Simulation summary

Q: What does r²SCAN give for the Σ5 (310) symmetric tilt grain boundary about the [001] axis in L12 Al₃Sc, with W substituting for Sc (solute concentration per unit boundary area: 0.95 nm⁻²)?
A: The shortest W–Al interatomic distance is 2.72 Å and the segregation-induced normal expansion of the grain boundary, relative to the undecorated boundary is -0.04 Å.

Q: What does HSE06-D3(BJ)//r²SCAN+rVV10 give for the etch step (*Ge)GeF3 + H(g) → *Ge• + GeHF3(g) (H• breaking the last Ge-Ge back bond) on Ge(111), with one H on each top Ge atom (1.25 nm² cell) (remark: this method missed its lab check on barriers; no saddle was found; semilocal DFT tends to lower or remove radicals' barriers)?
A: The overall barrier including desorption (largest rise from any state to a later one) is 0.33 eV.

Task: estimate the r²SCAN result for an O atom (neighbours Ga at 1.87 Å (which has 4 O), In at 2.08 Å (5 O), In at 2.19 Å (6 O); 3.76 Å from the defect) at an O vacancy (charge 0; the missing O was bonded to 2 In, 1 Ga and 1 Zn; nearest metals Zn at 1.5 Å, Ga at 1.6 Å, In at 2.7 Å, In at 2.7 Å and Zn at 3.2 Å) in amorphous In-Ga-Zn oxide (In:Ga:Zn = 2:1:2) (remark: such values missed their lab check; a learned potential made the glass).
Answer: ¹⁷O quadrupolar coupling constant C_Q 3.85 MHz and electric field gradient asymmetry parameter 0.32

Task: estimate the rev-vdW-DF2 result for an ordered monolayer of the carboxylic acid C5H10O2 (R-COOH → RCOO* + H*, R = butyl, H* on a surface anion) on clean (1-102) facet of α-phase Al₂O₃ (molecules packed at 4.11 per nm², 1 to a cell) (remark: not checked against measurements).
Answer: per-molecule reaction energy ΔEr (from the uncoated surface and gaseous reactant, ΔEr < 0 favorable) -3.24 eV and grafting energy per unit area from the vapour onto the ungrafted surface (negative = favourable) -13.3 eV/nm²

Task: estimate the HSE06 on r²SCAN geometries result for an O atom (bonded to 2 In, 1 Ga and 1 Zn; 2.87 Å from the defect) at an O vacancy with one H 2.3 Å away (charge -1; as H on metal; the missing O was bonded to 2 In and 2 Zn; the metals nearest to the vacant site are Zn at 1.6 Å, In at 1.8 Å, Zn at 1.9 Å, In at 2.3 Å and Ga at 3.4 Å) in InGaZnO₄ quenched into the amorphous state at 270 K ps⁻¹ (remark: such values missed their lab check; a learned potential made the glass; it may ionize in a larger cell; metals trap two of the electrons, and in HSE06 such forms are almost never as stable as charge +1).
Answer: ¹⁷O quadrupolar coupling constant C_Q -1.69 MHz

Q: What does harmonic transition-state theory on rev-vdW-DF2 give for the reaction AlH3(N(CH3)3)* → AlH3* + N(CH3)3* on Al/Ni-terminated NiAl(110) precovered with 2.1 PF3 per nm² (slab cell with a surface area of 0.94 nm²) (remark: this method missed its lab check on clean surfaces' barriers; only an estimate, as no saddle converged; may be too fast, as any rise to the separated fragments isn't counted)?
A: The log10 k_fwd (s⁻¹) at 200 °C is 5.4, the log10 k_fwd (s⁻¹) at 300 °C is 7.0, the log10 k_fwd (s⁻¹) at 400 °C is 8.1 and the log10 of the probability of reaction per impinging gas molecule at 300 °C, provided the layer does not block it is 0.0.

Q: What does r²SCAN give for an extra Au atom in organosilicate glass (SiCOH) with CH2 as a quarter of its bridges (charge +2, mean over cells' lowest sites) (remark: this method missed its lab check; the glass is a bond-switching model; charge or spin leaves the guest in some cells)?
A: The nearest-neighbor distance of Au is 2.00 Å.

Q: What does PBEsol on HSE06 geometries give for manganese substituting for silicon in zinc blende Si₀.₅Ge₀.₅ (F-43m) (an ordered alloy, charge 0, spin 3/2, about C3v symmetry, nucleus: Mn with 4 Ge at 2.45 to 2.51 Å, part of the defect and with the most spin) (remark: may be spin-contaminated; sensitive to the k-mesh)?
A: The Voronoi spin population of the atom is 3.692 electrons.

Q: What does optB88-vdW on rev-vdW-DF2 geometries give for an ordered monolayer of the thiol C12H26S (R-SH → RS* + H*, R = dodecyl, H* on a surface anion) on clean hexagonal La₂O₃(0001) (molecules packed at 3.74 per nm², 2 to a cell) (remark: this kind of calculation missed its lab check; such changes were mostly too negative; includes a rearrangement of the surface)?
A: The work function shift ΔΦ on coating (vacuum-level step, excluding band bending) is -0.44 eV.

Q: What does optB88-vdW//rev-vdW-DF2 give for the loss of one H atom from adsorbed CH₃CH₂OH to the Mo(110) surface, leaving CH₂CH₂OH* and H*, at a N(CH₃)₂ precoverage of 4.5 per nm² (slab cell with a surface area of 1.12 nm²) (remark: not checked against measurements; the layer rearranges into a higher form than its reference, and a lower one may exist)?
A: The reaction energy E_rxn, non-interacting separate adsorbates is -0.01 eV.

Task: estimate the LAK on r²SCAN geometries result for an O atom (bonded to 3 In and 1 Zn; 3.84 Å from the defect) at interstitial H (charge +1; as a hydroxyl; nearest metals Zn at 2.5 Å, In at 2.5 Å, In at 2.8 Å, In at 2.9 Å and Ga at 2.9 Å) in amorphous In-Ga-Zn oxide (In:Ga:Zn = 3:1:2) (remark: such values missed their lab check; a learned potential made the glass).
Answer: ¹⁷O quadrupolar coupling constant C_Q 4.43 MHz

Task: estimate the HSE06-D3(BJ)//r²SCAN+rVV10 result for the etch step (*N)3SiF + HF(g) + NH3(g) → (*N)2SiF2 + *NH + NH3(g) (HF breaking the Si-N back bond, with NH3 as the proton's relay) on β-Si3N4(10-10) with 4.5 NH2 and 4.5 NH per nm² (1.32 nm² cell) (remark: not checked against measurements; a better way to the gas may need less).
Answer: desorption energy E_des of the volatile product 0.45 eV

Q: What does rev-vdW-DF2 give for loss of one Cl atom from adsorbed Al(CH₂CHCH₂)Cl to the surface, forming Al(CH₂CHCH₂)* and Cl*, on Al-terminated Ni₂Al₃(10-11) (remark: this method puts whole depositions too far uphill)?
A: The reaction energy E_rxn, non-interacting separate adsorbates is 0.00 eV.

Q: What does RPBE//rev-vdW-DF2 give for the reaction Ru(cymene)(chd)* → Ru(cyclo[C(CH(CH2)(CH3))CHCHC(CH3)CHCH])(chd)* + H* on Ru(10-15) precovered with 0.6 cymene per nm² (1.69 nm² cell, chd: 1,3-cyclohexadiene, cymene: p-cymene) (remark: an adsorbate's ring lies on the surface, and has nearly left its metal; it may split as it lands; the search may have missed a lower arrangement of the layer)?
A: The transition-state energy relative to the adsorbed reactant is 0.79 eV.

Task: estimate the LAK ΔSCF on r²SCAN geometries result for an Al atom (bonded to 5 O at 1.75 to 1.99 Å; bonded to the added O; 3.8 Å into the amorphous Al2O3 from the electrode's outer plane) at interstitial O (2.0 Å into the amorphous Al2O3 from the electrode's outer plane) in a stack of TaN(001)/a-Al₂O₃/TaN(001) (+4.8 O/nm²) (remark: atoms' shifts narrowly missed their lab check; one small model of the interface; the stack has a lower, rebuilt form; includes a wider rearrangement of the stack; atoms move off their sites; the shift's zero is unsure by a few tenths of an eV; the frozen core made Al's shifts 12% off in test molecules).
Answer: ΔEB(Al 2p) relative to the mean EB 3 to 5.5 Å from the metal in amorphous Al₂O₃ without the defect -0.78 eV

Q: What does r²SCAN give for lanthanum substituting for carbon in 4H-carborundum (4H polytype, C site of h type, +2 charge state, 1 unpaired electron, La moved off the substitutional position)?
A: The La self-force constant along the softest principal axis is 13.8 eV/Å², the on-site force constant of La along the intermediate principal axis is 15.7 eV/Å² and the largest eigenvalue of the on-site force-constant matrix of La is 18.0 eV/Å².